First-principles data

| Crystal | Space group | Functional | Remark | Energy of mixing from Ni2B and Ni2C in the I4/mcm structure [meV/atom] |
|---|---|---|---|---|
| Ni4BC | I422 | SCAN | doubtful: it includes the strain energy of another functional's geometry | 1.443 |
| Ni8BC3 | P422 | SCAN | doubtful: it includes the strain energy of another functional's geometry | 6.143 |
| Ni8B3C | P422 | PET-OMat-S (machine-learned potential) | doubtful: the cell and its end members may not have kept one structure | 10.40 |